Computed values

Sr2Pt3AuSn4 (space group P-4m2) was studied in DFT (r2SCAN), where its energy of formation equals -0.80 eV per atom. Pb2AlNbO6 (space group Fm-3m) (with the lattice vectors of Ba2AlNbO6) was studied in hybrid DFT (HSE06), where its elastic constant C44 equals 109.3 GPa, its Poisson's ratio (Hill average) equals 0.274, its longitudinal speed of sound in a polycrystal equals 5.620 km/s, its transverse speed of sound in a polycrystal equals 3.138 km/s and its elastic Debye temperature equals 447.6 K. Within DFT (r2SCAN), NpCo2 (space group Fd-3m) is found to have an energy of formation of 0.20 eV per atom. Within DFT (r2SCAN), AuSi4As2 (space group C2/m) (with the lattice vectors of AuSi4P2) is found to have a mean distance to the nearest neighbour of 2.364 Å and a mean distance from the As site to its 5 nearest neighbours of 2.499 Å. V3Co (space group Pm-3n) was studied in mTASK, where its computed band gap equals 0.00 eV. La4PdPtN4 (space group Cmmm) was studied in DFT (r2SCAN), where its volume equals 17.8 Å³ per atom. Within BLYP, VMoCo8 (space group P4/m) (remark: doubtful) is found to have a density of states within about 0.2 eV of the Fermi level of 1.429 states/eV per atom, a spin polarisation near the Fermi level of -34.22 % and a largest spin moment on one atom of 1.221 μB. Within DFT (r2SCAN), AgGaSe2 (space group P42/m) (with the lattice vectors of AgAlSe2) is found to have an elastic constant C33 of 42.66 GPa, an elastic constant C44 of 1.32 GPa and a Poisson's ratio (Hill average) of 0.339.